Simulation summary

r2SCAN on HSE06 geometries predicts that the N_O–N_O center in corundum (aluminum oxide) (charge +1, spin 1/2, about C1 symmetry, nucleus: O with 4 Al at 1.83 to 2.03 Å, 2.87 Å from the atom with the most spin) (remark: in a test radical the isotropic part was over 25% off the all-electron value) has an isotropic ¹⁷O hyperfine coupling a of -7.31 MHz and an axial ¹⁷O hyperfine coupling b (A∥ = a + 2b) of -3.23 MHz. B2GP-PLYP-D3(BJ)//ωB97X-D3(BJ) predicts that gaseous NiI2 (name: nickel diiodide) (remark: not checked against measurements; the ion may have a lower form) has an adiabatic ionization energy (the cation is rearranged) of 9.02 eV. LAK on r2SCAN geometries gives a Ga atom (bonded to 4 O; 4.00 Å from the defect) at an O vacancy (charge 0; the missing O was bonded to 2 In and 2 Zn; nearest metals Zn at 1.5 Å, Zn at 1.9 Å, In at 1.9 Å, In at 2.4 Å and Ga at 3.5 Å) in amorphous phase of InGaZnO4 (270 K/ps quench) (remark: such values missed their lab check; a learned potential made the glass) a quadrupole coupling C_Q of ⁷¹Ga of -17.5 MHz. RPBE gives diffusion of the interstitial N along the Σ5 (310)[001] symmetric tilt grain boundary in L12 Al3Sc (remark: not checked against measurements) a migration barrier (along [001]) of 0.92 eV, a migration barrier (along [1-30]) of 1.59 eV, a migration barrier in the easiest direction minus the bulk's of 0.02 eV and a migration barrier in the easiest direction minus the bulk's, plus the segregation energy of -1.00 eV. r2SCAN+rVV10 on rescaled rev-vdW-DF2 geometries gives Ta substituting for one Si atom at a depth of 0.6 Å in Co/Si-terminated CoSi(100) (remark: the same calculation in rev-vdW-DF2 missed its lab check on pure metals; the slab may have a lower magnetic state) a segregation energy (from the like site 4.4 Å deep, negative if this site is favored) of -0.55 eV. r2SCAN on HSE06 geometries predicts that the F_i–v_Si center in diamond cubic silicon (charge -1, spin 1, about C3v symmetry, nucleus: Si with 4 Si at 2.35 to 2.36 Å, 3.89 Å from the atom with the most spin, mean of 3 alike) has a net spin on the atom (in its Voronoi cell) of 0.027 electrons. HSE06 hybrid DFT gives an In vacancy near the interface of amorphous Al2O3 on amorphous In3GaZn2O8 (2.3 Å into the amorphous In3GaZn2O8 from interface 1) (remark: one site in one model; a metastable level; the glass itself may hold the carrier; includes a wider rearrangement of the stack; this method missed its lab check) a transition level above valence band of amorphous In3GaZn2O8 (-1/-2) of 2.14 eV and a transition level above valence band of amorphous In3GaZn2O8 (-2/-3) of 1.85 eV. r2SCAN+rVV10//rev-vdW-DF2 predicts that scission of chemisorbed Ta(CH3O) into adsorbed Ta and adsorbed CH3O on Al-terminated Al3Ta(110) (remark: this method puts whole depositions too far uphill) has a reaction energy (each species adsorbed separately) of 0.80 eV.